Simulation summary

HfZrCrN3 (P3m1, No. 156), +1.5% uniaxial strain along [1-100] by WC => electronic density of states near the Fermi level (within about 0.4 eV) 0.309 states/eV per atom, largest local magnetic moment (spin contribution) 1.861 μB
Ti2TaNbB8 (Pmmm), +3% biaxial strain in the (100) plane by DFT (PBEsol) => electronic density of states near the Fermi level (within about 0.4 eV) 0.271 states/eV per atom, strain energy 30.04 meV/atom, mean in-plane stress (negative in compression) 17.60 GPa
GaB5P3As3 (P3m1, No. 156), +1.5% uniaxial strain along [0001] by AM05 => electronic density of states near the Fermi level (within about 0.4 eV) 0.178 states/eV per atom
VNb2TaO8 (Cmm2, No. 35) by DFT-LDA => electronic density of states near the Fermi level (within about 0.4 eV) 0.554 states/eV per atom, spin polarization near the Fermi level 25.04 %, largest local magnetic moment (spin contribution) 1.683 μB